Calculated properties

PBEsol run on B2 PtAl in Pm-3m, neutral Al_Pt, 32-atom cell, Pt-rich finished: formation energy = 3.56 eV
r2SCAN run on Si3CGe2 in P3m1, neutral Ge vacancy (site 2 of 2), 24-atom cell, from the pure elements (remark: doubtful: it includes the strain energy of another functional's geometry) finished: formation energy = 1.78 eV
WC run on TlBiSeTe in R3m, neutral Te_Se, 28-atom cell, from the pure elements finished: formation energy = 0.44 eV
LDA run on CuZnO2 in P3m1, neutral Li interstitial, 36-atom cell, from the pure elements (remark: doubtful: it includes the strain energy of another functional's geometry) finished: formation energy = -1.94 eV
LDA run on YIr2Si2 in I4/mmm, neutral Si-on-Ir antisite, 25-atom cell, from the pure elements finished: formation energy = 2.37 eV
PBEsol run on AlCu in P21/m, neutral Al vacancy (10-fold site), 32-atom cell, Cu-rich finished: formation energy = 0.76 eV
MACE-MPA-0 (machine-learned potential) run on TiNbRu2 in Fm-3m, neutral V_Nb, 32-atom cell, from the pure elements finished: formation energy = 1.57 eV
r2SCAN run on Th2CeO6 in Immm, neutral V_Ce, 36-atom cell, from the pure elements (remark: doubtful: it includes the strain energy of another functional's geometry) finished: formation energy = 18.41 eV
optB88-vdW run on NbAsP in C2/m, neutral As_Nb, 36-atom cell, from the pure elements (remark: doubtful: it includes the strain energy of another functional's geometry) finished: formation energy = 4.08 eV
PET-OMat-S (machine-learned potential) run on ordered Ge1.5Si1.5N4 in Pm, neutral V_N (site 2 of 8), 28-atom cell, from the pure elements finished: formation energy = 3.52 eV
PET-OMat-S (machine-learned potential) run on ordered Si0.5Ge0.375Sn0.125 in Cm, neutral V_Sn, 32-atom cell, from the pure elements finished: formation energy = 2.48 eV
LDA run on ordered Sn0.25Si0.75O2 in Cmmm, neutral O_i, 24-atom cell, from the pure elements (remark: doubtful: it includes the strain energy of another functional's geometry) finished: formation energy = 2.03 eV
PBE run on Cd6SSe5 in P3m1, neutral V_Cd (site 5 of 6), 36-atom cell, from the pure elements finished: formation energy = 3.49 eV
rSCAN run on Fe2Se3O9 in P63/m, neutral H_i, 28-atom cell, from the pure elements (remark: not the ground state; doubtful: it includes the strain energy of another functional's geometry) finished: formation energy = -0.37 eV
MACE-MPA-0 (machine-learned potential) run on ordered In0.5Ga0.5P0.5As0.5 in I212121, neutral Ga_P, 32-atom cell, from the pure elements finished: formation energy = 1.31 eV
LDA run on Mg4CdCuO6 in P2/m, neutral V_O (site 3 of 4), 24-atom cell, from the pure elements finished: formation energy = 5.82 eV
PET-OMat-S (machine-learned potential) run on NbSiC2 in P63mc, neutral Si vacancy, 32-atom cell, from the pure elements finished: formation energy = 4.17 eV
SevenNet-l3i5 (machine-learned potential) run on InAl4Sb5 in P1, neutral Al vacancy (site 4 of 4), 30-atom cell, from the pure elements finished: formation energy = 1.42 eV
PBEsol+D3 run on Al2B4PN5 in C222, neutral Li interstitial, 24-atom cell, from the pure elements (remark: doubtful: it includes the strain energy of another functional's geometry) finished: formation energy = 3.08 eV
PET-OMAD-S (machine-learned potential) run on Sr2CuO2Br2 in I4/mmm, neutral V_Cu, 35-atom cell, from the pure elements (remark: doubtful: it includes the strain energy of another functional's geometry) finished: formation energy = 1.23 eV
PET-MAD-S 1.6 (machine-learned potential) run on B2 NiAl in Pm-3m, neutral N interstitial, 32-atom cell, Al-rich finished: formation energy = 1.49 eV
PBE run on CsGaS2-mC16, neutral V_Cs, 32-atom cell, from the pure elements finished: formation energy = 3.65 eV
PBE run on YSc3InN5 in Cm, neutral N vacancy (next to 1 In and 5 Sc), 30-atom cell, from the pure elements (remark: doubtful: it includes the strain energy of another functional's geometry) finished: formation energy = 3.18 eV
SevenNet-l3i5 (machine-learned potential) run on Ti8C5 in R-3m, neutral H_i, 26-atom cell, from the pure elements finished: formation energy = -0.80 eV